Compound & System & Method & Remark & Result \\
\hline
(0001) surface of fluorinated α-Al$_{2}$O$_{3}$, 10.2 F atoms/nm² & reaction Al(OiPr)2* + F* + iPrOH(g) → Al(OiPr)3* + HF(g) at a top Al atom (originally bonded to 3 F and 3 O), in a rebuilt form of the surface, 1.37 nm² cell & HSE06-D3(BJ)//r2SCAN+rVV10 & not checked against measurements; the surface has many rebuilt forms, and lower ones may exist & reaction energy for uptake of the ligand -0.01 eV \\
indium zinc oxide (amorphous, 5 In per 1 Zn) & O atom (bonded to 3 In and 1 Zn; 3.34 Å from the defect) at interstitial H (charge -1; as a hydroxyl; nearest metals Zn at 2.5 Å, In at 2.6 Å, In at 2.6 Å, In at 2.7 Å and In at 3.1 Å) & LAK on r2SCAN geometries & such values missed their lab check; a learned potential made the glass; it may ionize in a larger cell; metals trap two of the electrons, and in HSE06 such forms are almost never as stable as charge +1; includes a lasting rearrangement of the glass & ¹⁷O quadrupole coupling constant (C_Q) -1.96 MHz \\
gallium zinc oxide (amorphous, 1 Ga per 2 Zn) & Zn atom (bonded to 4 O; 2.68 Å from the defect) at an O vacancy holding one H (charge -1; as H on metal; the missing O was bonded to 3 Ga; nearest metals Ga at 1.5 Å, Ga at 1.9 Å, Ga at 2.0 Å, Zn at 2.5 Å and Zn at 3.4 Å) & LAK on r2SCAN geometries & such values missed their lab check; a learned potential made the glass; it may ionize in a larger cell; metals trap two of the electrons, and in HSE06 such forms are almost never as stable as charge +1 & ⁶⁷Zn quadrupole coupling constant (C_Q) 31.6 MHz \\
Pt_2 on clean rutile TiO$_{2}$(110) & lowest heaped or upright form & r2SCAN+rVV10 & the heaped form may be barely stable, or a saddle; depends on the slab's thickness & shortest Pt-Pt distance in the cluster 2.37 Å; min. distance to a surface oxygen atom 2.15 Å; net Bader charge of the cluster 0.08 e; Hirshfeld net spin population N↑ − N↓ of the cluster 1.9 μ_B; adhesion energy of the cluster to the support, without cluster relaxation energy (positive = attractive) 1.82 eV \\
amorphous Ga-Zn oxide (Ga:Zn = 2:1) & O atom (bonded to 2 Ga and 1 Zn; 3.57 Å from the defect) at an O vacancy holding two H (charge 0; as two H on metals; the missing O was bonded to 2 Ga and 2 Zn; nearest metals Zn at 1.7 Å, Ga at 2.0 Å, Ga at 2.2 Å, Zn at 2.4 Å and Zn at 3.5 Å) & HSE06 on r2SCAN geometries & such values missed their lab check; a learned potential made the glass & ¹⁷O quadrupole coupling constant (C_Q) 5.28 MHz \\
Y:HfO$_{2}$ in the antipolar Pbca phase, 12.5 cation% Y, with compensating V_O on 3.12% of O sites & clamped to the polar phase's (111) plane at -2% biaxial strain, in its own lowest orientation, one quasi-random Hf28Y4O62 cell & HSE06 on r2SCAN+rVV10 geometries & not checked against measurements & calculated band gap E$_{g}$ (counting any defect levels) 5.68 eV \\
InGaZnO4 (R3m) with La on 6.25% of the Zn sites (7.7×10²⁰ cm⁻³) & crystal with Ga and Zn in separate layers, periodic array of neutral dopants, at the undoped r2SCAN lattice, no spin-orbit coupling & r²SCAN & the same calculation in HSE06 missed its lab check & calculated shift in bandgap energy from the undoped to the doped crystal (host-like band edges) 0.104 eV \\
supported In_5 cluster on bare InP(110) & unreacted with the surface & GGA-PBEsol & the same calculation in r2SCAN+rVV10 missed its lab check; the flat form isn't level & heaped or upright minus flat-lying energy difference 0.54 eV \\
m-HfO$_{2}$ & Sr$_\text{Hf}$–V$_\text{O}$ center, on the O site with 3 Hf neighbours at a mean 2.08 Å, net spin 0 μB at charge 0 and 1 μB at charge -1 & HSE & such energies were too low in their lab check & vertical excitation energy from the defect level to the CBM, initial charge state -1 2.67 eV \\
SnF$_{4}$(001) surface & reaction Sn(HCOO)3* + F* → Sn vacancy + SnF(HCOO)3(g) at a top Sn atom (originally bonded to 6 F), 1.65 nm² cell & HSE06-D3(BJ)//r2SCAN+rVV10 & not checked against measurements & desorption energy of the volatile etch product 3.32 eV \\
Ru(CH2CHCHCH2)(PhEt)/purge/HCOOH/purge sequence for thermal Ru ALD on Ru(0001) & doses: 10 Pa for 2 s then 100 Pa for 10 s, with 5 s purges, PhEt: ethylbenzene & a mean-field microkinetic model on RPBE//rev-vdW-DF2 (worse than guessing on published processes) & this model missed its lab check; the precursor already loosens a ligand as it lands; the model has no sink for the precursor's carbon, so any that stays limits growth & T$_{low}$ of the atomic layer deposition window, scanned from 50 to 400 °C 375 °C \\
Ti–O bond cleavage in Ti(OH)$_{3}$-OTi(OH)$_{3}$ (a cluster model of TiO$_{2}$) by HF$_{2}$⁻ in aqueous solution & 6 further explicit waters, etchant at 1 mol/L, a path on which the metal first binds the new group & ωB97M-V/SMD//B3LYP-D4 & this method missed its lab check; a lower path may exist; the metal has fewer neighbors than in many solids, so may react far more easily than its film; the metal may hold too few waters; ωB97M-V's barriers on metals are below measured ones; forms with a further bridge, which can be much lower, were left out & activation free energy at 25 °C (largest rise from the reactants or any earlier minimum) 33.1 kJ/mol; log10 of the Eyring rate constant per bond (s⁻¹) at 25 °C and 1 M etchant 7.0 \\